DFT results

r2SCAN predicts that Cs3CrO8 in I-42m has a calculated E$_{gap}$ of 2.36 eV.

MACE-MPA-0 (machine-learned potential) predicts that GaO$_2$Tl in Ima2 has an E$_f$ of -1.54 eV/atom.

r2SCANh gives KNbO3 in P4mm a calculated E$_{gap}$ of 2.80 eV.

r2SCAN gives Nb$_4$O$_{12}$PbSr in P2/m a volume of 13.5 Å³/atom.

LDA predicts that Co$_3$IrTi$_2$ in R-3m has a near-Fermi-level density of states (DOS, window half-width ≈ 0.2 eV) of 1.412 states/eV per atom.

PET-OMAD-S (machine-learned potential) gives Ba4Ga in I4/m a Hill shear modulus of 8.04 GPa, a Young's modulus (Voigt–Reuss–Hill average) of 19.28 GPa, an elastic stiffness coefficient c$_{11}$ of 15.28 GPa, an elastic stiffness coefficient c$_{12}$ of 7.86 GPa, an elastic stiffness coefficient c$_{13}$ of 5.27 GPa and an elastic stiffness coefficient c$_{33}$ of 31.72 GPa.

r2SCAN50 predicts that ClScSe in Pmmn has an energy at which optical absorption first reaches 10 per micrometre of 5.603 eV, a spectral reflectance at 589 nm of 12.57 %, an index of refraction n for 589 nm light of 2.099, an optical extinction coefficient at a wavelength of 589 nm of 0.000, an index of refraction n for 193 nm light of 3.205 and an optical extinction coefficient at a wavelength of 193 nm of 1.352.

SevenNet-l3i5 (machine-learned potential) predicts that Cu$_4$GdSc in P2$_1$/m has a Hill shear modulus of 16.82 GPa, a Young's modulus (Voigt–Reuss–Hill average) of 47.47 GPa, a highest Γ-point phonon frequency of the simulation cell of 221.7 1/cm, a total-energy difference E − E(ordered Pmna) of 0.874 meV/atom, a VRH Poisson's ratio of 0.411 and an isotropic aggregate V$_P$ of 3.870 km s⁻¹.